Simulation summary

We ran binary-encounter-Bethe (BEB) theory on Hartree-Fock orbitals with an ωB97M-V threshold on gaseous RhCp(NH3) (name: ammine(cyclopentadienyl)rhodium) (remark: not checked against measurements; Hartree-Fock's electronic state may differ from DFT's) and found that its ionization rate constant K_iz for Maxwellian electrons at T_e = 2 eV is 2.1e-15 m³/s, its ionization rate constant K_iz for Maxwellian electrons at T_e = 3 eV is 1e-14 m³/s, its ionization rate constant K_iz for Maxwellian electrons at T_e = 5 eV is 4.3e-14 m³/s and its ionization rate constant K_iz for Maxwellian electrons at T_e = 10 eV is 1.7e-13 m³/s. When the etch step (*Ge)SiCl3 → *GeCl + SiCl2(g) (SiCl2 leaving; once the site has reacted with 2 HCl) on Si0.5Ge0.5(100)-(2×1), with one Cl on each dimer atom (at the Si that starts bonded to Cl at 2.03, Cl at 2.03, Cl at 2.04 and Ge at 2.43 Å, whose 2.03 Å bond breaks, whose 2.43 Å bond breaks, 1.22 nm² cell) is calculated with transition-state theory on HSE06-D3(BJ)//r2SCAN+rVV10 (remark: r2SCAN+rVV10 missed its lab check on barriers; includes the strain of a crowded layer; one random arrangement of the alloy), the common logarithm of the barrier-crossing rate coefficient in s⁻¹ at 25 °C is -20.1, the common logarithm of the barrier-crossing rate coefficient in s⁻¹ at 250 °C is -5.5 and the common logarithm of the barrier-crossing rate coefficient in s⁻¹ at 600 °C is 2.2. We ran r2SCAN with a full core hole on an O atom (neighbours Ga at 1.91 Å (which has 5 O), Zn at 1.92 Å (4 O), In at 2.13 Å (5 O)) in amorphous InGaZnO4 of low density (5.53 g/cm³) (defect-free, quenched sample 2, 1 eV broadening, energy scale calibrated to ZnO's measured peak) (remark: not checked against measurements; a learned potential made the glass) and found that its O K-edge absorption intensity at the top of peak 1 of 4 (as a cross section) is 0.92 Mb, its oxygen K-edge photoabsorption cross section at peak 2 of 4 is 0.72 Mb, its σ_peak (O K-edge XAS, peak 3 of 4) is 0.64 Mb and its O K-edge absorption cross section at the 4th of 4 peaks is 0.60 Mb. When a two-atom system of uncharged Na and Sn in free space (lowest potential curve found, separated-atom asymptote set to zero) is calculated with scalar-relativistic ωB97M-V (remark: not checked against measurements), the potential energy of interaction with the atoms 1.2 Å apart is 40.59 eV, the potential energy of interaction with the atoms 1.3 Å apart is 27.04 eV, the potential energy of interaction with the atoms 1.4 Å apart is 18.43 eV, the potential energy of interaction with the atoms 1.5 Å apart is 12.78 eV, the potential energy of interaction with the atoms 1.6 Å apart is 8.936 eV and the potential energy of interaction with the atoms 1.8 Å apart is 4.236 eV. We ran r2SCAN+rVV10//rev-vdW-DF2 on CO adsorbed on Ru(10-15) with an O precoverage of 14.8 nm⁻² (surface cell area 1.35 nm²) (remark: the same calculation in rev-vdW-DF2 missed its lab check on clean surfaces; the search may have missed a lower arrangement of the layer) and found that its E_ads (negative if bound) is -1.48 eV and its change in adsorption energy relative to the clean surface (positive = weaker binding) is 0.93 eV. We ran rev-vdW-DF2 on Al(C2H5)2Cl adsorbed on Al-terminated θ-CuAl2(001) and found that its nearest-neighbour distance from adsorbate Al to surface Al is 2.82 Å, its shortest interfacial Cl–Al bond, adsorbate Cl to surface Al is 2.38 Å, its Al–C bond distance in the adsorbate is 2.00 Å, its C–C bond length in the adsorbate is 1.53 Å and its Al–Cl bond distance in the adsorbate is 2.33 Å. When the removal of one surface atom as SiF4(g) on initially bare Si(100), with buckled dimers (p(2×2)), after adsorbing 6.8 F per nm² (1.18 nm² cell) is calculated with r2SCAN+rVV10 (remark: not checked against measurements; an upper bound), the minimum removal energy over the sites sampled, any ligands coming from the surface is 4.25 eV. We ran PBEsol on Ti-doped Pbcn Hf0.5Zr0.5O2 (6.25 cat.% Ti) (epitaxially strained to the (001) plane of the polar phase at -2% biaxial strain, in its own lowest-energy orientation, single Hf15Zr15Ti2O64 SQS) (remark: not checked against measurements) and found that its total energy difference with respect to the Pca2_1 ferroelectric film is 29.4 meV per formula unit. We ran r2SCAN on r2SCAN+rVV10 geometries on the reaction Ta-N + H2O → Ta-OH + H-N of one molecule with one Ta-N bond in amorphous Ta3N5 (at the bond with the lowest transition state found) (remark: barely checked against measurements; a learned potential made the glass; probably about 0.2 eV too low, to judge by coupled cluster on molecules; the search is unsure in glasses with a metal; the molecule may have easier ways to react; the attacked bond doesn't fully break) and found that its reaction barrier measured from the molecule's most stable state beside the bond is 0.05 eV. We ran ωB97X-D3(BJ) on the formation of IrH(NH2)Cl3 from IrCl3 and NH3 by gas-phase oxidative addition (remark: spin-contaminated) and found that its entropy of the singlet transition state relative to the separated reactants at 298 K and 1 bar is -168.0 J/(mol K) and its ZPVE term in the enthalpy barrier for the singlet channel with respect to infinitely separated reactants is -2.8 kJ/mol. When the gas-phase dissociation AsHBr → AsBr + H is calculated with PBE0-D3(BJ)//ωB97X-D3(BJ) (remark: not checked against measurements), the bond dissociation energy (BDE) at 0 K is 2.68 eV. When the reaction CH2NCH* → CH2NC* + H* on Si-terminated IrSi(011) (axes b < a < c) is calculated with optB88-vdW//rev-vdW-DF2 (remark: the same calculation in rev-vdW-DF2 missed its lab check), the E_a from the adsorbed reactant is 0.78 eV. When the reaction Si-N + HF → Si-F + H-N of one molecule with one Si-N bond in Si44N62H26 supercell representing amorphous SiN:H with 20 at% H (for one 1.78 Å bond chosen for a low-energy transition state, attacked Si bonded to 4 N, leaving N bonded to 1 H and 2 Si at 112° and 133° to that bond) is calculated with PBE0-D3(BJ) on r2SCAN+rVV10 geometries (remark: the glass is a bond-switching model; the attacked bond doesn't fully break), the calculated supercell band gap at Γ in the product state is 5.79 eV. We ran HSE06-D3(BJ)//r2SCAN+rVV10 on a neutral N atom on Si's site in Si(001)-(2×1):H (2.36 nm² supercell) (remark: includes a rearrangement of the surface; its k-points omit Γ, so the gap may be too wide) and found that its calculated gap of the thin slab with its surface states (with N in the sixth atomic layer) is 1.21 eV, its highest occupied level of the slab (with N in the sixth atomic layer, relative to vacuum) is -4.98 eV, its lowest unoccupied level of the slab (with N in the sixth atomic layer, relative to vacuum) is -3.78 eV, its calculated gap of the thin slab with its surface states (with N in the ninth atomic layer) is 1.18 eV, its highest occupied level of the slab (with N in the ninth atomic layer, relative to vacuum) is -4.97 eV and its lowest unoccupied level of the slab (with N in the ninth atomic layer, relative to vacuum) is -3.79 eV. When gaseous SI (name: sulfur monoiodide) is calculated with r2SCAN-D4//ωB97X-D3(BJ), the adiabatic ionisation potential (AIP) is 8.89 eV. We ran LAK ΔSCF on r2SCAN geometries on an N atom (bonded to 1 C at 1.37 Å, 2 Ti at 2.00 to 2.14 Å and 1 Hf at 2.44 Å; bonded to the added C; 1.2 Å outside the electrode's outer plane) at C on O's site (in the electrode's outer plane) in a stack of TiN(001)/amorphous HfO2/TiN(001) with an excess of 5.2 O atoms nm⁻² (remark: atoms' shifts narrowly missed their lab check; one small model of the interface; the stack has a lower, rebuilt form; includes a wider rearrangement of the stack; atoms move off their sites) and found that its defect-induced shift in the N 1s binding energy of the same atom is 0.55 eV.